r²SCAN+rVV10 run on SnZnOx glass (Sn:Zn = 66:34) (remark: a learned potential made the glass; this method failed its lab check; its conductivities tend to be low) finished: thermal conductivity (Allen-Feldman, 600 K) = 0.937 W/mK
r²SCAN+rVV10 run on a-HfSiOxNy (Hf:Si = 92:8, O:N = 84:16) (remark: a learned potential made the glass; this method failed its lab check; its conductivities tend to be low) finished: thermal conductivity (Allen-Feldman, 100 K) = 0.408 W/mK, thermal conductivity (Allen-Feldman, 150 K) = 0.556 W/mK, thermal conductivity (Allen-Feldman, 200 K) = 0.670 W/mK, thermal conductivity (Allen-Feldman, 250 K) = 0.754 W/mK, thermal conductivity (Allen-Feldman, 400 K) = 0.893 W/mK, thermal conductivity (Allen-Feldman, 500 K) = 0.936 W/mK
r²SCAN+rVV10 run on amorphous La53Si26Al21 oxide (remark: a learned potential made the glass; this method failed its lab check; its conductivities tend to be low) finished: thermal conductivity (Allen-Feldman, 100 K) = 0.376 W/mK, thermal conductivity (Allen-Feldman, 150 K) = 0.500 W/mK, thermal conductivity (Allen-Feldman, 200 K) = 0.583 W/mK, thermal conductivity (Allen-Feldman, 250 K) = 0.639 W/mK, thermal conductivity (Allen-Feldman, 400 K) = 0.729 W/mK, thermal conductivity (Allen-Feldman, 500 K) = 0.757 W/mK
r²SCAN+rVV10 run on Se0.6As0.34In0.06 glass (remark: a learned potential made the glass; this method failed its lab check; its conductivities tend to be low) finished: thermal conductivity (Allen-Feldman, 100 K) = 0.134 W/mK, thermal conductivity (Allen-Feldman, 150 K) = 0.143 W/mK, thermal conductivity (Allen-Feldman, 200 K) = 0.146 W/mK, thermal conductivity (Allen-Feldman, 250 K) = 0.148 W/mK, thermal conductivity (Allen-Feldman, 400 K) = 0.150 W/mK, thermal conductivity (Allen-Feldman, 500 K) = 0.151 W/mK